Simulation summary

At the r2SCAN meta-GGA level, Ba₃GeO₃S₂ (R3m) (remark: doubtful: the cell and its end members may not have kept one structure) shows an energy relative to the composition-weighted average of Ba₃GeO₅ and Ba₃GeS₅ in their P4̄3m forms of 28.27 meV per atom.